Computed values

| crystal | system | method | remark | result |
|---|---|---|---|---|
| N-Si2 dangling bond near the polar Al0.25Ga0.75N/Si3N4 interfaces | 3.3 Å into the amorphous Si3N4 from interface 1, the metal face, (0001), of Al0.25Ga0.75N against Si3N4 | HISS | one site in one model; the defect moves or rebonds away from this site; the same calculation in HSE06 missed its lab check | defect transition level (0/-1) above E_V of Al0.25Ga0.75N 1.28 eV |
| an O vacancy near the interface of Al2O3 on Al0.25Ga0.75N(0001) | 2.7 Å into the amorphous Al2O3 from interface 1, the Ga face, (0001), of Al0.25Ga0.75N against Al2O3, at a site bonded to 4 Al | HSE | one site in one model; one charge is only metastable; not converged with the cell's size; a lower structure may be missing; this method missed its lab check | defect transition level (+2/+1) above E_V of Al0.25Ga0.75N 4.23 eV; depth of the (+2/+1) level below the Al0.25Ga0.75N conduction band minimum -0.52 eV; (+2/+1) charge transition level above the a-Al2O3 VBM 4.67 eV; conduction band minimum of amorphous Al2O3 minus the (+2/+1) charge transition level 0.77 eV |
| an N dangling bond (backed by three Ga) with added H near the interface of SiO2 on the polar faces of Al0.25Ga0.75N | 1.1 Å into the Al0.25Ga0.75N from interface 2, the N face, (000-1), of Al0.25Ga0.75N against SiO2 | HISS | one site in one model; one charge is only metastable; a lower structure may be missing; the same calculation in HSE06 missed its lab check | defect transition level (+2/+1) above E_V of Al0.25Ga0.75N -0.09 eV |